Computed values

AlCr4GaLu2 [#166]
functional: r2SCAN+rVV10, averaged at 300 K
average effective mass of holes: 0.77 mₑ

In2ONCl [R-3m]
functional: r2SCAN+rVV10, averaged at 300 K
average effective mass of holes: 2.17 mₑ

AcHMgSn [#156]
functional: r2SCAN+rVV10, averaged at 300 K
average effective mass of holes: 0.91 mₑ

MgCdSn2O6 [Amm2]
functional: a calculation of effective masses (r2SCAN on HSE06's structure, without spin-orbit coupling)
average effective mass of holes: 3.62 mₑ
electron density-of-states effective mass: 0.23 mₑ
lightest principal electron mass: 0.22 mₑ
largest principal value of the conduction-band effective mass tensor: 0.24 mₑ
vertical energy gap from the conduction band edge to the next band up: 3.49 eV
density of states effective mass of holes mdh: 8.21 mₑ

N4SrTa2 [#63]
functional: r2SCAN, averaged at 300 K
average effective mass of holes: 0.98 mₑ

InO8Sb2Y [#13]
functional: a calculation of effective masses (r2SCAN on HSE06's structure, without spin-orbit coupling)
average effective mass of holes: 7.98 mₑ
electron density-of-states effective mass: 0.32 mₑ
lightest principal electron mass: 0.31 mₑ
largest principal value of the conduction-band effective mass tensor: 0.37 mₑ
vertical energy gap from the conduction band edge to the next band up: 1.97 eV
density of states effective mass of holes mdh: 8.89 mₑ

GaInSSe [#186]
functional: r2SCAN, averaged at 300 K
average effective mass of holes: 0.39 mₑ

ordered Mg0.75Zn0.25O [#139]
functional: r2SCAN, averaged at 300 K
average effective mass of holes: 0.86 mₑ

rock salt AgBr
functional: r2SCAN, averaged at 300 K
average effective mass of holes: 0.65 mₑ
experimental value: hole mass 1.1 m_e

NaSnAs [Pca21]
functional: r2SCAN, averaged at 300 K
average effective mass of holes: 0.77 mₑ

half-Heusler FeSbTa
functional: r2SCAN, averaged at 300 K
average effective mass of holes: 0.99 mₑ

CuI [#156]
functional: r2SCAN+D4, averaged at 300 K
average effective mass of holes: 2.47 mₑ
experimental value: CuI (F-43m): hole mass 1.4 m_e (from emission band temperature shift, exciton-electron collision emission)

N2SrTi [#129]
functional: a calculation of effective masses (r2SCAN on HSE06's structure, without spin-orbit coupling)
average effective mass of holes: 0.60 mₑ
electron density-of-states effective mass: 1.08 mₑ
lightest principal electron mass: 0.22 mₑ
vertical energy gap from the conduction band edge to the next band up: 1.63 eV
hole density-of-states effective mass (r2SCAN): 1.69 mₑ
mh* along the lightest direction: 0.42 mₑ

Al3CN3Si [#31]
functional: r2SCAN+D4, averaged at 300 K
average effective mass of holes: 0.79 mₑ

Br6Cu2Pt [#162]
functional: r2SCAN+rVV10, averaged at 300 K
average effective mass of holes: 0.99 mₑ

AlAsSeZn [#25]
functional: r2SCAN, averaged at 300 K
average effective mass of holes: 0.40 mₑ

CuLi3S2 [#72]
functional: r2SCAN+rVV10, averaged at 300 K
average effective mass of holes: 0.99 mₑ

PaNS [P4/nmm]
functional: r2SCAN+D4, averaged at 300 K
average effective mass of holes: 0.28 mₑ

GeI2Te3 [#164]
functional: r2SCAN+D4, averaged at 300 K
average effective mass of holes: 0.79 mₑ

Ba3PbS4 [#221]
functional: r2SCAN+rVV10, averaged at 300 K
average effective mass of holes: 0.31 mₑ

AgAsCl6K2 [#225]
functional: r2SCAN, averaged at 300 K
average effective mass of holes: 0.432 mₑ

YAuO2 [R-3m]
functional: r2SCAN, averaged at 300 K
average effective mass of holes: 1.03 mₑ

Au3CsTe2 [#164]
functional: r2SCAN+rVV10, averaged at 300 K
average effective mass of holes: 1.13 mₑ

CrSbS3 [Pnma]
functional: r2SCAN, averaged at 300 K
average effective mass of holes: 0.90 mₑ